First-principles data

Within transition-state theory on ωB97M-V//r2SCAN+rVV10, the reaction O-H* + MoO2Cl2 → O-MoO2Cl* + HCl at a full inhibitor layer of (dimethylamino)trimethylsilane (bound by SiMe3(NMe2) + H* → SiC3H9* + C2H7N; 3.1 per nm²), less one molecule per cell, on hydroxyl-covered (-111) face of monoclinic-phase HfO2 with 2.3 singly coordinated and 2.3 bridging OH species per nm² (supercell area 1.31 nm², p_gas = 10 Pa) (remark: not checked against measurements; a lower path may exist; from a constrained structure, not a true saddle; the reference layer relaxed to a lower form; the top may be a constrained point on the way into the layer; with estimated vibrations) is found to have a log₁₀ of the net reaction rate per surface site (s⁻¹) at 250 °C, side reactions ignored of -5.0, a log₁₀ of the net reaction rate per surface site (s⁻¹) at 400 °C, side reactions ignored of -1.1 and a log₁₀ of the net reaction rate per surface site (s⁻¹) at 550 °C, side reactions ignored of 0.2.